DFT results

HSE06 hybrid DFT run on Ba3Br2Cl4 in Amm2, no. 38 (remark: doubtful: it includes the strain energy of another functional's geometry) finished: E_mix (ref. BaBr2 and BaCl2, both P-62m) = 33.52 meV/atom